Calculated properties

- amorphous InGaZnO$_{4}$ cooled from the melt at 270 K/ps, In atom (bonded to 5 O; 2.84 Å from the defect) at interstitial H (charge -1; as a hydroxyl; nearest metals Zn at 2.4 Å, Zn at 2.5 Å, In at 2.7 Å, In at 2.8 Å and Ga at 3.2 Å): HSE06 on r2SCAN geometries (remark: such values missed their lab check, which had only other elements; a learned potential made the glass; metals trap two of the electrons, and in HSE06 such forms are almost never as stable as charge +1) ¹¹⁵In NMR quadrupolar coupling parameter C_Q -166 MHz